DFT results

Within PBEsol, GeSnSTe [No. 8] (remark: doubtful: the gap is so narrow that the bands may be inverted) is found to have an electron effective mass m* of 0.11 m0. Within MACE-MPA-0 (machine-learned potential), the (11-20) facet of thallium arsenic selenide [No. 160] (14.7 Å film) is found to have a surface energy per unit area of 0.19 J/m^2. Within rev-vdW-DF2, CdIn2GeSe4 [No. 121] is found to have a highest Gamma-point phonon wavenumber of the calculated cell of 248.9 cm-1. Within MS-PBEl, S substituting for O (site 2 of 10) in TaNb3O10 [P1] (1 in 20) is found to have a theoretical widest DOS gap near the Fermi level EF of 1.609 eV and a theoretical highest occupied to lowest unoccupied eigenvalue gap of 1.609 eV. Within r2SCAN+SOC, the (001) surface of VMo2 [I4/mmm] (4.6 Å film) is found to have a density of states N(E) averaged over approximately EF ± 0.2 eV of 1.145 states/eV per atom, a largest local spin magnetic moment μ_spin of 0.949 μB and a maximum absolute site-resolved orbital moment m_orb of 0.020 μB. The (100) facet of Mg4CuZn intermetallic [No. 97] (13.1 Å film) was studied in r2SCAN, where its density of states N(E) averaged over approximately EF ± 0.2 eV equals 0.403 states/eV per atom. IrS2 [Pa-3] was studied in TASK, where its density of states N(E) averaged over approximately EF ± 0.4 eV equals 0.635 states/eV per atom. A thin (10-10)-oriented layer of Y3NiIn5 intermetallic (about 13 Å thick (on the ordered crystal's own axes), with Tl for the outermost In) was studied in HISS (remark: doubtful), where its work function Φ equals 3.73 eV. A thin (10-10)-oriented layer of GdLa2O3 (gadolinium lanthanum oxide) (about 9 Å thick (on the ordered crystal's own axes), with Lu for the outermost La) was studied in r2SCAN, where its density of states N(E) averaged over approximately EF ± 0.2 eV equals 0.265 states/eV per atom, its spin polarization near the Fermi level equals -19.03 % and its largest local spin magnetic moment μ_spin equals 6.970 μB. The (100) facet of Ba2SnBi2 intermetallic [No. 127] (8.4 Å film) was studied in r2SCAN+SOC (remark: doubtful), where its density of states N(E) averaged over approximately EF ± 0.2 eV equals 0.630 states/eV per atom. Within PBEsol, the neutral tungsten vacancy (VW) (next to 4 Mo and 4 W) in ordered W0.75Mo0.25 [No. 123] (32-atom cell, W-rich) (remark: doubtful) is found to have a formation enthalpy of 3.39 eV. BaTiN2 (barium titanium nitride) [No. 129] was studied in AM05, where its theoretical widest DOS gap near the Fermi level EF equals 0.559 eV and its theoretical highest occupied to lowest unoccupied eigenvalue gap equals 0.559 eV.